Simulation summary

BaNiO3 (P63mc) / DSH / calculated largest eigenvalue gap in the neighborhood of the Fermi level 4.259 eV / calculated energy of the lowest unoccupied state relative to the highest occupied state 4.259 eV
FeCuBr3I (P1) / r2SCANh / calculated largest eigenvalue gap in the neighborhood of the Fermi level 1.696 eV / calculated energy of the lowest unoccupied state relative to the highest occupied state 1.696 eV / maximum site-projected spin moment 3.885 Bohr magnetons
NaLa2FeO6 (R-3), Zr substituting for La, 1 in 6 / vdW-DF-cx / calculated largest eigenvalue gap in the neighborhood of the Fermi level 0.957 eV / calculated energy of the lowest unoccupied state relative to the highest occupied state 0.000 eV
SnCr2ZnO6 (R3), V_Cr× (site 2 of 2), 40-atom simulation cell / HSE06 hybrid DFT / calculated largest eigenvalue gap in the neighborhood of the Fermi level 2.214 eV / calculated energy of the lowest unoccupied state relative to the highest occupied state 2.214 eV / total spin magnetic moment of the cell 18 Bohr magnetons / maximum site-projected spin moment 2.626 Bohr magnetons
ordered Sc0.5Al0.5N (Pm) / EV93 / calculated largest eigenvalue gap in the neighborhood of the Fermi level 0.937 eV / calculated energy of the lowest unoccupied state relative to the highest occupied state 0.937 eV
double perovskite strontium aluminum tantalate, Lu_Sr, on 1 of 8 sublattice sites / HSE06 hybrid DFT / calculated largest eigenvalue gap in the neighborhood of the Fermi level 5.061 eV / calculated energy of the lowest unoccupied state relative to the highest occupied state 0.000 eV
Y2CS (R-3m), V_Y×, 28-atom simulation cell / GGA-PBEsol / calculated largest eigenvalue gap in the neighborhood of the Fermi level 0.254 eV / calculated energy of the lowest unoccupied state relative to the highest occupied state 0.000 eV
CaH4SeO6 (C2/c), V_H× (site 1 of 2), 24-atom simulation cell / HSE12s / calculated largest eigenvalue gap in the neighborhood of the Fermi level 4.352 eV / calculated energy of the lowest unoccupied state relative to the highest occupied state 4.352 eV / total spin magnetic moment of the cell 1 Bohr magnetons / maximum site-projected spin moment 0.776 Bohr magnetons
Zn2HgTe3 (Cm), Se_Te (site 1 of 6), on 1 of 18 sublattice sites / DSH / calculated largest eigenvalue gap in the neighborhood of the Fermi level 1.581 eV / calculated energy of the lowest unoccupied state relative to the highest occupied state 1.581 eV
Sn2ZnMg3O8 (Imm2), V_O× (next to 1 Mg, 2 Sn and 1 Zn), 28-atom simulation cell / GGA-PBEsol / calculated largest eigenvalue gap in the neighborhood of the Fermi level 1.266 eV / calculated energy of the lowest unoccupied state relative to the highest occupied state 1.266 eV
rhombohedral BTO, Pb_Ti, on 1 of 7 sublattice sites / rMS-RPBEl / calculated largest eigenvalue gap in the neighborhood of the Fermi level 2.557 eV / calculated energy of the lowest unoccupied state relative to the highest occupied state 2.557 eV [experiment: undoped BaTiO3 (tetragonal, P4mm): band gap 3.2 eV (approximate)]
RbBrCl2 (P6_3/mmc) / DFT-LDA / calculated largest eigenvalue gap in the neighborhood of the Fermi level 2.302 eV / calculated energy of the lowest unoccupied state relative to the highest occupied state 2.302 eV
silver aluminium telluride (AgAlTe2) (I-42d) / HSE06 hybrid DFT / calculated largest eigenvalue gap in the neighborhood of the Fermi level 2.095 eV / calculated energy of the lowest unoccupied state relative to the highest occupied state 2.095 eV [experiment: band gap 2.2 eV (chalcopyrite)]
tetragonal SrHfO3 (I4/mcm), Ta substituting for Hf, 25% Ta / r2SCANh (remark: doubtful: the cells may be in different spin or electronic states, so their differences needn't come from the stated change) / calculated largest eigenvalue gap in the neighborhood of the Fermi level 4.547 eV [experiment: undoped SrHfO3 (cubic perovskite, Pm-3m): band gap 6.1 eV]
LiNbO3-type zinc metatitanate, Cd_Ti, on 1 of 8 sublattice sites / DD-r2SCANH / calculated largest eigenvalue gap in the neighborhood of the Fermi level 3.098 eV / calculated energy of the lowest unoccupied state relative to the highest occupied state 1.651 eV / total spin magnetic moment of the cell 2 Bohr magnetons / maximum site-projected spin moment 0.493 Bohr magnetons [experiment: undoped ZnTiO3 (R-3): band gap 3.06 eV]
CdLiRbS2 (I-4m2) / HSE06 hybrid DFT / calculated largest eigenvalue gap in the neighborhood of the Fermi level 3.054 eV / calculated energy of the lowest unoccupied state relative to the highest occupied state 3.054 eV